DFT results

We ran rMS-RPBEl on the (100) surface of lithium vanadium fluoride (LiVF4) (Cmmm) (thickness t = 9.6 Å) and found that its magnetic moment is 0.3 μB/atom.
We ran SOGGA on FeCoNi10 intermetallic (C2/m) and found that its magnetic moment is 0.9 μB/atom.
We ran r2SCAN on the (110) surface of VWSn intermetallic (I4/mmm) (thickness t = 8.9 Å) and found that its magnetic moment is 0.3 μB/atom.
When yttrium rhodium oxide (Y3RhO7) (C2221) is calculated with PBEsol, the magnetic moment is 0.2 μB/atom.